Formula, Case, Functional, Remark, Result
"GaN with 33.3% cation-site Lu doping in the layered-hexagonal (h-BN-type) phase, layers held planar", "clamped to the wurtzite phase's (0001) plane at +2% biaxial strain, one quasi-random Ga32Lu16N48 cell", r²SCAN+rVV10, the same calculation in HSE06 missed its lab check, theoretical electronic band gap (counting any defect levels) 1.67 eV
amorphous indium gallium zinc oxide with an atomic ratio of In:Ga:Zn = 2:1:2, "Ga atom (bonded to 4 O; 2.94 Å from the defect) at an O vacancy holding two H (charge +2; as one H on metal and a hydroxyl; the missing O was bonded to 3 In and 1 Zn; nearest metals Zn at 1.9 Å, In at 2.1 Å, In at 2.2 Å, Ga at 3.7 Å and In at 3.8 Å)", HSE06 on r²SCAN geometries, such values missed their lab check; a learned potential made the glass, quadrupole interaction constant C_Q of the ⁷¹Ga nucleus -10.9 MHz
sinoite (disilicon dinitride oxide), "Ni-for-Si substitution, net spin 4 μB at charge 0 and 3 μB at charge -1", DD-r²SCAN, the spin is unsure, "generalized coordinate change ΔQ, charge states 0/-1 1.29 amu^½ Å; largest shift in atomic position between the relaxed 0 and -1 charge states 0.10 angstrom"
the aqueous oxidation of the Si-Si bond of Si(OH)3-Si(GeH3)3 (a cluster model of SiGe) by peracetic acid, "3 further explicit waters, etchant at 1 mol/L, multistep oxidation", PBE0-D3(BJ)/SMD//B3LYP-D4, this method missed its lab check; the change with temperature is unreliable, log10(k_Eyring/s⁻¹) per bond at 80 °C with 1 mol/L etchant 0.4